Simulation summary

formula  space group  system  method  remark  result
Ba3In2O6  I4/mmm  -  HSE06 hybrid DFT  -  calculated direct band gap 2.86 eV
SrLu2Se4  Pnma  -  HSE06 hybrid DFT  -  calculated direct band gap 2.19 eV
Sc4CoNi2  R-3m  -  r2SCAN meta-GGA  -  max. atomic moment 0.98 Bohr magnetons; μ_0M 0.00 T; absolute value of the spin polarization at E_F 0.00 %; ferromagnetic stabilization energy relative to the lowest competing magnetic order -5 meV per magnetic atom
Ni3WO6  R-3  temperature: 300  Boltzmann equation in r2SCAN+U  -  mean phonon Γ/ω at 300 K (r2SCAN+U BTE) 11.41 %
Y3Co2Ge3  Cmcm  -  DFT (PBEsol)  -  ρ_calc 6.81 g/cm3; energy above the lowest-energy combination of other phases -1 meV atom⁻¹; N(E_F) 0.64 per eV per atom
Na5Au10Ga16  P6_3/m  -  r2SCAN meta-GGA  -  total magnetic moment per atom 0.0 Bohr magnetons per atom
Y2HfO5  Pnma  -  G₀W₀@r2SCAN (with r2SCAN's spin-orbit coupling added)  -  calculated smallest direct gap from G0W0 with spin-orbit coupling 5.27 eV; lowest direct bandgap relative to the fundamental bandgap (one-shot GW with spin-orbit interaction) 0.00 eV
Tm2In3  P4/m  -  r2SCAN meta-GGA  -  ρ_calc 9.09 g/cm3; energy above the lowest-energy combination of other phases 26 meV atom⁻¹; N(E_F) 0.55 per eV per atom
Fe6Co  R-3m  (01-18) surface  r2SCAN meta-GGA  -  surface formation energy 2.7 J m-2
Ta4Ru(211) surface  I4/m  -  r2SCAN meta-GGA  -  surface formation energy 3.0 J m-2
Cu8As  I4/mmm  (310) surface  r2SCAN meta-GGA  -  WF 4.6 eV
NaNdBr4  P-1  (11-1) surface  r2SCAN meta-GGA  4f levels left out  ionization energy 7.3 eV